r²SCAN+rVV10 run on Ba2Pt3AgSb4 in P-4m2 finished: V_zz at the Ba nucleus = -2.32 ×10²¹ V/m², EFG asymmetry parameter η at the Ba site = 0.65, Ba quadrupolar coupling constant C_Q (absolute value) = 13.3 MHz, maximum barium nuclear quadrupole resonance (NQR) frequency = 7.09 MHz, V_zz at the Ag nucleus = -1.54 ×10²¹ V/m², EFG asymmetry parameter η at the Ag site = 0.00
r2SCAN run on Cs3Cr2O8H in C2/m finished: effective mass m_n* for electrons 14° away from the c axis = 2.5 m_e, electron effective mass m_e* along the b direction = 5.1 m_e, effective mass of conduction electrons along a direction inclined 14° to the reciprocal lattice vector a* = 8.7 m_e
r2SCAN run on Ca3Ga2Ge3 in Cmcm finished: ΔH_f = -0.57 eV atom⁻¹
r²SCAN+U run on K2FeF6 in C2/m finished: hole effective mass along the a axis = 2.7 m_e, m_h* along b = 17 m_e
r2SCAN run on La4PtZn3 in P4/mmm finished: volume per atom = 26.0 A^3/atom
r2SCAN run on Ce3Ni2Ga2 in Pbcm finished: V_zz at the Ni nucleus = 9.34 ×10²¹ V/m², EFG asymmetry parameter η at the Ni site = 0.09, Ni quadrupolar coupling constant C_Q (absolute value) = 36.6 MHz, maximum nickel nuclear quadrupole resonance (NQR) frequency = 18.3 MHz
r²SCAN+rVV10 run on CsBe2SbBr8 in R-3 finished: splitting of the top two valence bands = 0.04 eV
r²SCAN+U run on K2VO(P2O7) in P4bm finished: elastic tensor component C11 = 174 GPa, elastic tensor component C12 = 67.4 GPa, elastic tensor component C13 = 22.8 GPa, elastic tensor component C33 = 47.5 GPa, elastic tensor component C44 = 19.0 GPa, elastic tensor component C66 = 62.3 GPa
r²SCAN+rVV10 run on NaAcTe2 in R-3m finished: ΔH_f = -1.65 eV atom⁻¹
r2SCAN run on Ti3Nb in P6_3/mmc finished: average volume of titanium atoms by Bader partitioning = 14.3 Å³, average volume of niobium atoms by Bader partitioning = 27.2 Å³
r2SCAN run on Sc5Ni4In in P4/mmm finished: absorptive part of the interband relative permittivity at 3 eV = 14, absorptive part of the interband relative permittivity at 5 eV = 9.9
r²SCAN with spin–orbit coupling run on C18H8B2N4O4 in P-1 finished: valence-band spin splitting = 0.00 meV, valence-band spin-splitting constant = 0.00 eV Å, energy separation of the spin-split conduction bands = 0.00 meV, conduction-band spin-splitting constant α = 0.00 eV Å
r²SCAN+rVV10 run on BaAg2SiSe3S in P1 finished: splitting of the top two valence bands = 1.50 eV
r2SCAN run on Hf3NiIr2ZnAl2 in Amm2 finished: bulk modulus K = 171 GPa
r²SCAN with spin–orbit coupling run on Li2ZnN2H2 in Pbcn finished: valence-band spin splitting = 0.00 meV, valence-band spin-splitting constant = 0.00 eV Å, energy separation of the spin-split conduction bands = 0.00 meV, conduction-band spin-splitting constant α = 0.00 eV Å
r2SCAN run on Ca3Ag6Sn5 in Immm finished: R at λ = 450 nm = 53 %, R at λ = 550 nm = 58 %, R at λ = 633 nm = 55 %, R at λ = 650 nm = 55 %
r²SCAN+U run on orthoferrite YbFeO3 in Pnma finished: hole effective mass along the a axis = 2.7 m_e, hole mass parallel to the c-axis = 5.1 m_e, m_h* along b = 7.4 m_e
r²SCAN+U run on Cs2NpI2Br4 in I4/mmm finished: average partial charge on cesium by Bader partitioning = 0.87 e, average partial charge on neptunium by Bader partitioning = 2.08 e, average partial charge on iodine by Bader partitioning = -0.60 e, average partial charge on bromine by Bader partitioning = -0.66 e
r2SCAN run on MgNb4Pt5 in P4/mmm finished: g(E_F) = 0.40 per eV per atom
r²SCAN+rVV10 run on Cs4NaCa3Br12 in Im-3m finished: ΔH_f = -2.03 eV atom⁻¹
r2SCAN run on CaRhGa in Pnma finished: nearest-neighbour Rh–Ga distance = 2.53 Å, nearest-neighbour Ca–Rh distance = 2.98 Å
r2SCAN run on Y6P3SeS2 in C2/m finished: absorptive part of the interband relative permittivity at 3 eV = 4.9, absorptive part of the interband relative permittivity at 5 eV = 7.3
r2SCAN run on Mg2TiPt9 in P4/mmm finished: intraband plasma frequency = 4.78 eV, square root of the mean-square Fermi velocity = 4.15 ×10⁵ m/s, product of electrical resistivity ρ and carrier mean free path λ = 9.74 ×10⁻¹⁶ Ω m², lowest Drude plasma frequency = 4.26 eV, Drude plasma energy (maximum over directions) = 5.02 eV, ρλ product along the best axis = 8.84 ×10⁻¹⁶ Ω m²
r²SCAN+rVV10 run on Ba8Pd2Cu in C2/m finished: average volume of barium atoms by Bader partitioning = 50.7 Å³, average volume of palladium atoms by Bader partitioning = 41.1 Å³, average volume of copper atoms by Bader partitioning = 42.9 Å³
r²SCAN shifted to the HSE06 gap run on TlYV2O8 in I-4m2 finished: E_onset (direct absorption, α = 1/μm) = 3.43 eV, theoretical E_onset − E_g = 0.30 eV, E_onset (direct absorption, α = 10/μm) = 3.91 eV, α_dir(589 nm) = 0.00 per μm, ideal solar conversion efficiency of a 0.5 micron thick PV cell without phonon-assisted absorption = 1.5 %
r2SCAN run on La2Ag4InSn3 in P-4m2 finished: electronic density of states N(E_F) with SO coupling = 0.36 per eV per atom
r²SCAN+rVV10 run on B2 LaAs finished: N_5d(E_F) of La in states/(eV·La atom) = 0.21, N_4f(E_F) of La in states/(eV·La atom) = 0.066, N_4s(E_F) of As in states/(eV·As atom) = 0.003, N_4p(E_F) of As in states/(eV·As atom) = 0.24
r²SCAN+rVV10 run on Rb2NaInSb2 in Ibam finished: V_zz at the Sb nucleus = -23.1 ×10²¹ V/m², EFG asymmetry parameter η at the Sb site = 0.02, Sb quadrupolar coupling constant C_Q (absolute value) = 304 MHz, maximum antimony nuclear quadrupole resonance (NQR) frequency = 91.2 MHz
r2SCAN run on Ba7Nb(BO3)6 in R-3 finished: O 2p orbital occupancy per atom = 5.0, occupied O 2p band centre relative to the VBM = -4.92 eV
r2SCAN run on Mn2GaAl in Pmmm finished: V_zz at the Mn nucleus = 5.05 ×10²¹ V/m², EFG asymmetry parameter η at the Mn site = 0.05, Mn quadrupolar coupling constant C_Q (absolute value) = 40.3 MHz, maximum manganese nuclear quadrupole resonance (NQR) frequency = 12.1 MHz, V_zz at the Ga nucleus = 3.20 ×10²¹ V/m², EFG asymmetry parameter η at the Ga site = 1
r2SCAN run on CaCu6Sn2 in P4/mmm finished: spectral extent of optical hyperbolicity = 0.00 eV, mean interband ε″ (800–2500 nm) = 33
r²SCAN+rVV10 run on C10H7Br3N2O in P-1 finished: average volume of carbon atoms by Bader partitioning = 9.1 Å³, average volume of hydrogen atoms by Bader partitioning = 5.9 Å³, average volume of oxygen atoms by Bader partitioning = 16.1 Å³, average volume of nitrogen atoms by Bader partitioning = 12.8 Å³, average volume of bromine atoms by Bader partitioning = 35.9 Å³